Simulation summary

1. CHOH adsorbate on Ir(211) precovered with ethylcyclopentadienyl at an areal density of 1.6 nm⁻², 1.82 nm² cell: rev-vdW-DF2 d_min(C–Ir), adsorbate C to surface Ir 2.08 angstrom, r(C–H) within the adsorbate 1.10 angstrom, r(C–O) within the adsorbate 1.37 angstrom, r(O–H) within the adsorbate 0.99 angstrom